DFT results

According to PBE0, a neutral Ge vacancy in KNaGeO3 (Pna21) (48-atom cell) has a calculated energy gap between occupied and unoccupied states of 2.706 eV, a M_tot per cell of 2 μ_B and a maximum local spin moment of 0.760 μ_B.
At the hybrid DFT (HSE06) level, the point defect Nb_Ba in rhombohedral Ba2LaRuO6 (R-3, no. 148) (1 out of 8) (remark: not the ground state) shows a calculated energy gap between occupied and unoccupied states of 1.027 eV, a M_tot per cell of 9 μ_B and a maximum local spin moment of 2.081 μ_B.
According to DFT (PBEsol), monoclinic YSc2N3 (P21/m, no. 11) has a calculated energy gap between occupied and unoccupied states of 0.000 eV.
At the vdW-DF level, trigonal Sn2GeSSe5 (P3m1, no. 156) shows a calculated energy gap between occupied and unoccupied states of 0.182 eV.